First-principles data

1. amorphous Hf52La28Al20 oxynitride with 35% N: r²SCAN (remark: a learned potential made the glass) low-frequency dielectric constant 21.6
2. melt-quenched amorphous (ZnO)0.571(In2O3)0.279(Al2O3)0.15: r²SCAN (remark: a learned potential made the glass) low-frequency dielectric constant 13.4
3. melt-quenched amorphous Ge41Sb13Te25S21: r²SCAN (remark: a learned potential made the glass) low-frequency dielectric constant 26.2
4. amorphous Al64Si21Ti15 oxide: r²SCAN (remark: a learned potential made the glass) low-frequency dielectric constant 8.70
5. melt-quenched amorphous (Al2O3)0.818(TiO2)0.182: r²SCAN (remark: a learned potential made the glass) low-frequency dielectric constant 10.2
6. melt-quenched amorphous (In2O3)0.396(SiO2)0.299(SnO2)0.209(Ga2O3)0.097: r²SCAN (remark: a learned potential made the glass) low-frequency dielectric constant 12.4
7. melt-quenched amorphous Si12Se29S59: r²SCAN (remark: a learned potential made the glass) low-frequency dielectric constant 5.17
8. melt-quenched amorphous (HfO2)0.509(Al2O3)0.154(ZrO2)0.308(Y2O3)0.03: r²SCAN (remark: a learned potential made the glass) low-frequency dielectric constant 16.6
9. melt-quenched amorphous (HfO2)0.576(SiO2)0.377(La2O3)0.047: r²SCAN (remark: a learned potential made the glass) low-frequency dielectric constant 12.3
10. melt-quenched amorphous (SiO2)0.561(Al2O3)0.23(B2O3)0.209: r²SCAN (remark: a learned potential made the glass) low-frequency dielectric constant 4.84
11. melt-quenched amorphous (SnO2)0.581(SiO2)0.302(In2O3)0.117: r²SCAN (remark: a learned potential made the glass) low-frequency dielectric constant 11.6
12. melt-quenched amorphous (Al2O3)0.279(HfO2)0.529(La2O3)0.191: r²SCAN (remark: a learned potential made the glass) low-frequency dielectric constant 16.5
13. melt-quenched amorphous (Ta2O5)0.639(HfO2)0.361: r²SCAN (remark: a learned potential made the glass) low-frequency dielectric constant 18.6
14. melt-quenched amorphous (Ta2O5)0.408(SiO2)0.352(HfO2)0.239: r²SCAN (remark: a learned potential made the glass) low-frequency dielectric constant 12.5
15. melt-quenched amorphous (HfO2)0.895(La2O3)0.105: r²SCAN (remark: a learned potential made the glass) low-frequency dielectric constant 20.6
16. melt-quenched amorphous (Ga2O3)0.467(In2O3)0.402(ZnO)0.131: r²SCAN (remark: a learned potential made the glass) low-frequency dielectric constant 12.6